An In atom (neighbours O at 2.08, 2.08, 2.15 and 2.20 Å; H at 1.82 Å; nearest metal In at 3.17 Å; 1.82 Å from the defect) at interstitial H (charge -1; as H on metal; nearest metals In at 1.8 Å, Ga at 2.7 Å, Zn at 2.9 Å, Ga at 2.9 Å and In at 2.9 Å) in amorphous InGaZnO4 (cooled at 3 K/ps) was studied in HSE06 on r²SCAN geometries (remark: such values missed their lab check, which had only other elements; a learned potential made the glass; usually not the lowest form at this charge; includes a lasting rearrangement of the glass), where its ¹¹⁵In NMR quadrupolar coupling parameter C_Q equals 236 MHz and its quadrupole asymmetry parameter η equals 0.85.